## KNa2H3 (space group Immm, no. 71)
DFT (r2SCAN) results
remark: doubtful
harmonic average of the effective mass of holes over crystal directions: 1.986 m₀

## AgAuI2 (space group P6_3/mmc, no. 194)
hybrid DFT (HSE06) results
computed E_g (direct): 2.174 eV

## RhNiSi4 (space group R-3m, no. 166)
PET-OMAD-S (machine-learned potential) results
isotropic shear modulus μ (Hill approximation): 44.16 GPa
VRH-averaged elastic modulus E: 121.2 GPa
elastic stiffness coefficient c11: 214.8 GPa
elastic stiffness coefficient c12: 130.8 GPa
elastic stiffness coefficient c13: 125.6 GPa
elastic stiffness coefficient c33: 232.1 GPa

## RbZnAlBr6 (space group P312, no. 149)
RS-DDH results
computed bandgap energy: 6.0 eV

## AlBSb2 (space group P-4m2, no. 115)
DFT (PBEsol) results
density: 5.034 g/cm³
mean nearest-neighbour (NN) spacing: 2.413 Å
unit-cell edge length a: 3.978 Å
lattice constant c: 5.865 Å
mean bond length between the Sb site and its 2 nearest neighbours: 2.348 Å

## YPt2Pd (space group P4/mmm)
DFT (r2SCAN) results
bulk resistivity at room temperature: 13 μΩ-cm

## L11 PdPt
DFT (LDA) results
in-plane ρλ product: 4.165 10⁻¹⁶ Ω m²
c-axis resistivity scaling figure of merit (ρ_0λ): 4.784 10⁻¹⁶ Ω m²

## ordered Ga0.5Al0.5Te (space group Pnma, no. 62)
hybrid DFT (HSE06) results
computed bandgap energy: 1.5 eV

## HfTiRuN3 (space group I4mm, no. 107), on the lattice of HfTiNbN3
DFT (PBEsol) results
computed bandgap energy: 0.0 eV

## GaPOS3 (space group P1)
SevenNet-0 (machine-learned potential) results
isotropic shear modulus μ (Hill approximation): 13.01 GPa
VRH-averaged elastic modulus E: 32.62 GPa
Poisson's ratio (Voigt–Reuss–Hill average): 0.253
longitudinal wave speed c_L in a polycrystal: 3.804 km s⁻¹
polycrystalline transverse sound velocity: 2.186 km s⁻¹
elastic Debye temperature θ_D: 259.4 K

## W3MoS3Se5 (space group P3m1, no. 156), +1% biaxial strain in the (0001) plane
rVV10 results
remark: without LO-TO splitting
highest optical phonon frequency at Γ: 390 cm^-1

## Nb4RuMo3 (space group P4/mmm)
hybrid DFT (HSE06) results
mean density of states in a window of roughly ±0.2 eV centred on E_F: 0.457 states/eV per atom

## W3Ag (space group Cmmm)
DFT (r2SCAN) results
computed bandgap energy: 0.0 eV

## strontium metavanadate (SrV2O6) (space group C2/m, no. 12), +2.4% biaxial strain in the (010) plane, other dimensions held
DFT (r2SCAN) results
static k value: 18

## Sr3Ca3GeS8 (space group R-3m, no. 166)
DFT (PBEsol) results
remark: doubtful
static k value: 12

## Ti3Mo2Pd (space group P4/mmm, no. 123)
hybrid DFT (HSE06) results
mean density of states in a window of roughly ±0.2 eV centred on E_F: 0.795 states/eV per atom

## Ta2Au2In (space group I4/mmm, no. 139)
optB88-vdW results
remark: doubtful: it includes the strain energy of another functional's geometry
E_f: 0.0 eV/atom

## BaSr2ZnSi2O8 (space group P-3m1, no. 164)
DFT (r2SCAN) results
remark: without LO-TO splitting
highest optical phonon frequency at Γ: 1015 cm^-1

## magnesium tin nitride (MgSnN2) (space group I-42d, no. 122)
DFT (r2SCAN) results
isotropic shear modulus μ (Hill approximation): 65.03 GPa
VRH-averaged elastic modulus E: 168.2 GPa
elastic stiffness coefficient c11: 177.3 GPa
elastic stiffness coefficient c12: 108.0 GPa
elastic stiffness coefficient c13: 115.7 GPa

## TaWMo2Si8 (space group Pmmm)
PET-OMat-S (machine-learned potential) results
E_f: -0.4 eV/atom

## Cr2RuIr5 (space group I4/mmm, no. 139)
TASK results
remark: doubtful
magnetization M: 0.3 Bohr magnetons per atom

## Hf2BC (space group Amm2, no. 38)
DFT (r2SCAN) results
density: 12.98 g/cm³
mean nearest-neighbour (NN) spacing: 2.134 Å
unit-cell edge length a: 3.086 Å
b-axis length: 3.439 Å
lattice constant c: 9.155 Å
mean bond length between the Hf site and its 7 nearest neighbours: 2.511 Å

## HfRhCuSi2 (space group I-4m2)
MACE-MPA-0 (machine-learned potential) results
elastic stiffness coefficient c44: 69.54 GPa
Poisson's ratio (Voigt–Reuss–Hill average): 0.329
longitudinal wave speed c_L in a polycrystal: 5.325 km s⁻¹
polycrystalline transverse sound velocity: 2.691 km s⁻¹
elastic Debye temperature θ_D: 366.8 K

## MnHfCl6 (space group R-3, no. 148)
HISS results
computed bandgap energy: 5.3 eV